Computed values

| formula | space group | experiment | theory | result |
|---|---|---|---|---|
| SnGe3O8 | Immm, No. 71 | - | DFT (r2SCAN) | density 6.42 g/cm³; energy above competing phases 42 meV/atom; cohesive energy 4.92 eV/atom |
| MgPdF6 | P312, No. 149 | MgPdF6 (LiSbF6 type, R-3): density = 4.21 g/cm³ (X-ray) | DFT (r2SCAN) | density 4.43 g/cm³; energy above competing phases 14 meV/atom; cohesive energy 3.71 eV/atom |
| LiDy2Si2 | P4/mbm, No. 127 | - | DFT-PBEsol | density 6.25 g/cm³; states at Fermi level 0.57 per eV per atom |
| Ta4TcC4 | I4/m, No. 87 | - | DFT (r2SCAN) | density 13.57 g/cm³; cohesive energy 8.21 eV/atom; states at Fermi level 0.312 per eV per atom |
| NiMn2N3 | Immm, No. 71 | - | DFT (r2SCAN) | density 6.58 g/cm³; energy above competing phases 95 meV/atom; cohesive energy 4.55 eV/atom; states at Fermi level 0.28 per eV per atom |
| PtCuAs | C2/m, No. 12 | - | DFT (r2SCAN) | density 11.47 g/cm³; energy above competing phases 301 meV/atom; cohesive energy 4.23 eV/atom; states at Fermi level 0.34 per eV per atom |
| Sc4TiN5 | I4/m, No. 87 | - | DFT (r2SCAN) | density 4.51 g/cm³; energy above competing phases 7 meV/atom; states at Fermi level 0.18 per eV per atom |
| BaPtF4 | I4/mcm, No. 140 | - | r2SCAN+rVV10 | density 6.54 g/cm³; energy above competing phases 135 meV/atom; cohesive energy 4.68 eV/atom |
| gadolinium orthoferrite | R3c, No. 161 | GdFeO3 (orthorhombic perovskite, Pnma): density = 7.52 g/cm³ | r2SCAN+U | density 7.40 g/cm³; energy above competing phases 44 meV/atom |
| Sr2RuPbC24H24Cl8 | P-1 | - | r2SCAN+rVV10 | density 2.61 g/cm³; energy above competing phases 78 meV/atom; cohesive energy 4.88 eV/atom |
| TlCuO | C2/m | - | r2SCAN+U | density 7.63 g/cm³; energy above competing phases 47 meV/atom |
| Ni4H3 | Cmmm, No. 65 | - | DFT (r2SCAN) | density 8.26 g/cm³; energy above competing phases 28 meV/atom; cohesive energy 3.63 eV/atom; states at Fermi level 0.48 per eV per atom |
| RbBaHgAs | F-43m, No. 216 | - | r2SCAN+rVV10 | density 6.30 g/cm³; cohesive energy 2.45 eV/atom |
| FeRhO2(OH)2 | R3m, No. 160 | - | r2SCAN+rVV10 | density 5.07 g/cm³; energy above competing phases 71 meV/atom; cohesive energy 4.55 eV/atom |
| Cs4Li3Fe2Cr3O16 | P3, No. 143 | - | r2SCAN+U | density 3.54 g/cm³; energy above competing phases 70 meV/atom |
| B3O2F5 | Cc | - | DFT (r2SCAN) | density 2.33 g/cm³; energy above competing phases 5 meV/atom; cohesive energy 5.72 eV/atom |
| GaAs | Pnnm | GaAs (cubic, F-43m): density = 5.32 g/cm³ (298 K); GaAs (sphalerite, F-43m): cohesive energy = 151.7 kcal/mol (heat of atomization from formation and evaporation heats) | r2SCAN+rVV10 | density 5.12 g/cm³; cohesive energy 3.39 eV/atom |
| NiMoN2 | P63/mmc, No. 194 | - | DFT (r2SCAN) | density 8.05 g/cm³; energy above competing phases 5 meV/atom; cohesive energy 5.29 eV/atom; states at Fermi level 0.07 per eV per atom |
| FeMoO3 | C2/m, No. 12 | - | r2SCAN+U | density 5.43 g/cm³; energy above competing phases 24 meV/atom |
| Lu2CO | P4/mmm, No. 123 | - | DFT (r2SCAN) | density 11.34 g/cm³; energy above competing phases 23 meV/atom; cohesive energy 6.73 eV/atom; states at Fermi level 0.09 per eV per atom |
| Sr2LaGeN | Pnma, No. 62 | - | DFT (r2SCAN) | density 5.06 g/cm³; energy above competing phases 62 meV/atom; cohesive energy 4.18 eV/atom |
| KNaTa2O6 | R3, No. 146 | - | r2SCAN+rVV10 | density 6.98 g/cm³; energy above competing phases 17 meV/atom; cohesive energy 6.53 eV/atom |
| hafnium carbide | P63/mmc, No. 194 | HfC (NaCl type, Fm-3m): cohesive energy = 8.225 eV per atom; HfC (face-centred cubic, Fm-3m): density = 12.7 g/cm³ (theoretical density) | DFT (r2SCAN) | density 11.98 g/cm³; cohesive energy 7.52 eV/atom; states at Fermi level 0.211 per eV per atom |
| V2WO8 | Cm, No. 8 | - | r2SCAN+rVV10 | density 4.90 g/cm³; energy above competing phases 27 meV/atom; cohesive energy 6.15 eV/atom |